When the recoil ejection of H3O from the surface of α-quartz SiO2(0001) with 9.7 geminal silanols per nm², then modified (added HCl: 4.2 per nm²) (kick along the outward normal to the group H3O as a whole, which has no covalent bonds to the surface and whose O is outermost, 1.44 nm² cell at 0 K, one trajectory after a recoil of 7.099 eV) is calculated with r2SCAN molecular dynamics, the H3O displacement along the outward normal at t = 6.37 fs is 0.540 angstrom, the H3O displacement along the outward normal at t = 12.84 fs is 1.06 angstrom, the H3O displacement along the outward normal at t = 19.56 fs is 1.58 angstrom, the H3O displacement along the outward normal at t = 25.76 fs is 2.03 angstrom, the H3O displacement along the outward normal at t = 33.71 fs is 2.58 angstrom and the H3O displacement along the outward normal at t = 40.41 fs is 3.02 angstrom.